DFT results

## gaseous WCl3(OH), name: trichloro(hydroxo)tungsten
ωB97M-V//ωB97X-D3(BJ) results
ground state multiplicity M: 3

## gaseous As(vinyl)⁻, anion of: vinylarsenic
ωB97M-V//ωB97X-D3(BJ) results
ground state multiplicity M: 2

## gaseous Cr(PF3)2⁺, cation of: bis(trifluorophosphine)chromium
ωB97M-V//ωB97X-D3(BJ) results
ground state multiplicity M: 6

## gaseous GeFBr, name: bromofluorogermylene
ωB97M-V//ωB97X-D3(BJ) results
ground state multiplicity M: 1

## gaseous CoCl2(NH3), name: amminedichlorocobalt
ωB97M-V//ωB97X-D3(BJ) results
ground state multiplicity M: 4

## gaseous TiCl2(NMe2)⁺, cation of: dichloro(dimethylamido)titanium
ωB97M-V//ωB97X-D3(BJ) results
ground state multiplicity M: 1

## gaseous MnI2⁻, anion of: manganese diiodide
ωB97M-V//ωB97X-D3(BJ) results
ground state multiplicity M: 5

## gaseous ReI
ωB97M-V//PBE0-D3(BJ) results
remark: a ground state's spin is unsure
electronic ground-state spin multiplicity: 7

## gaseous MoMe3⁻, anion of: trimethylmolybdenum
ωB97M-V//ωB97X-D3(BJ) results
remark: a ground state's spin is unsure
ground state multiplicity M: 5

## gaseous MoF3Cl⁺, cation of: chlorotrifluoromolybdenum
ωB97M-V//ωB97X-D3(BJ) results
ground state multiplicity M: 2

## gaseous RuCl2(NH2)⁻, anion of: amidodichlororuthenium
ωB97M-V//ωB97X-D3(BJ) results
ground state multiplicity M: 3

## gaseous MoMe(CO)2⁻, anion of: dicarbonyl(methyl)molybdenum
ωB97M-V//ωB97X-D3(BJ) results
remark: a ground state's spin is unsure
ground state multiplicity M: 3

## gaseous Ru(allyl)I⁺, cation of: (allyl)iodoruthenium
ωB97M-V//ωB97X-D3(BJ) results
remark: a ground state's spin is unsure
ground state multiplicity M: 2

## gaseous MnF⁻, anion of: manganese monofluoride
ωB97M-V//ωB97X-D3(BJ) results
ground state multiplicity M: 6

## gaseous SrF⁻, anion of: strontium monofluoride
ωB97M-V//ωB97X-D3(BJ) results
ground state multiplicity M: 1

## gaseous MoCl5(NHMe2)
ωB97M-V//PBE0-D3(BJ) results
electronic ground-state spin multiplicity: 2

## gaseous Mo(NtBu)Br, name: bromo(tert-butylimido)molybdenum
ωB97M-V//ωB97X-D3(BJ) results
ground state multiplicity M: 4

## gaseous Pt(OH)2, name: dihydroxoplatinum
ωB97M-V//ωB97X-D3(BJ) results
remark: a ground state's spin is unsure
ground state multiplicity M: 3

## gaseous AlH2(NH3)⁻, in loosely held pieces, anion of: amminedihydridoaluminium
ωB97M-V//ωB97X-D3(BJ) results
ground state multiplicity M: 1

## gaseous PO⁻, anion of: phosphorus monoxide
ωB97M-V//ωB97X-D3(BJ) results
ground state multiplicity M: 3

## gaseous IrO2Br2⁺, cation of: dibromodioxoiridium
ωB97M-V//ωB97X-D3(BJ) results
ground state multiplicity M: 1

## gaseous GeFBr2⁺, cation of: dibromofluorogermyl radical
ωB97M-V//ωB97X-D3(BJ) results
ground state multiplicity M: 1

## gaseous Ta(OEt)2⁻, anion of: diethoxotantalum
ωB97M-V//ωB97X-D3(BJ) results
remark: a ground state's spin is unsure
ground state multiplicity M: 3

## gaseous CoMe(CO)3⁺, cation of: tricarbonyl(methyl)cobalt
ωB97M-V//ωB97X-D3(BJ) results
ground state multiplicity M: 2